| formula | symmetry | functional | ρ_calc [g/cm³] | E_hull (compound itself excluded from the hull) [meV per atom] | E_coh [eV per atom] | total density of states (TDOS) at E_F [per eV per atom] |
|---|---|---|---|---|---|---|
| MgRuSi | Pnma, #62 | DFT (r2SCAN) | 5.55 | -78 | 4.74 | 0.36 |